We ran PBE0-D3(BJ)/SMD//B3LYP-D4 with 12 explicit outer waters on aqueous [TiOCl3(H2O)2]⁻ + H⁺ + e⁻ → [TiCl3(OH)(H2O)2]⁻ (remark: the method's mean absolute error on like measurements is 0.19 V) and found that its standard reduction potential vs SHE is 0.14 V. When the aqueous [TiF6]²⁻/³⁻ couple is calculated with ωB97M-V/C-PCM//B3LYP-D4 with no outer waters and a literature proton hydration energy (remark: the same calculation in ωB97M-V/SMD missed its lab check), the standard reduction potential vs SHE is -1.53 V.